{"compound": "Ir(111)-(2×2) with 0.25 ML of O in fcc sites", "system": "Cl atom (bonded to Ga; one of 2 alike) of intact adsorbed GaCl3, at a coverage of 0.98/nm²", "method": "r2SCAN+rVV10", "remark": "at best metastable, as a reacted form is lower", "d_Cl-Ga [Å]": 2.12, "vertical offset Δz from the highest non-H atom of the pre-adsorption surface [Å]": 2.9}
{"compound": "cubic WN (tungsten mononitride)", "space_group": "Pm-3m, cubic", "system": "Cl trapped at a vacancy of W", "method": "PBEsol on rescaled r2SCAN geometries", "remark": "not checked against measurements; the lowest interstitial has a host atom off its site, which may take a high barrier to reach; in the undisturbed crystal it would dissolve less, bind to vacancies much more strongly and perhaps move faster", "log₁₀ c_v for 50% Cl trapping at 100 °C (c_v in vacancies per host atom)": -55.6, "log₁₀ c_v for 50% Cl trapping at 400 °C (c_v in vacancies per host atom)": -31.0, "log₁₀ c_v for 50% Cl trapping at 800 °C (c_v in vacancies per host atom)": -19.5}
{"compound": "4H-SiC(0001):H (1 H per top Si)", "system": "etch step (*C)2SiF2 + HF(g) + H2O(g) → (*C)SiF3 + *CH + H2O(g) (HF breaking the Si-C back bond, with H2O as the proton's relay; once the site has reacted with 1 HF), cell area 0.98 nm²", "method": "HSE06-D3(BJ)//r2SCAN+rVV10", "remark": "not checked against measurements; on the hexagonally stacked one of this polytype's two terraces", "reaction energy from separated reactants to separated products at the most favorable site found [eV]": -0.77}
{"compound": "interstitial O near the interface of SiO2 on the polar faces of 4H-SiC", "system": "4.6 Å into the 4H-SiC from interface 1, the Si face, (0001), of 4H-SiC against SiO2, bonded to 1 C + 1 Si at charge 0, bonded to 3 Si at charge -2, Fermi level at the VBM of 4H-SiC, against O2 molecules", "method": "DFT (r2SCAN)", "remark": "one site in one model; not checked against measurements", "formation energy for a defect charge of 0 [eV]": 0.35, "formation energy for a defect charge of -2 [eV]": 5.26}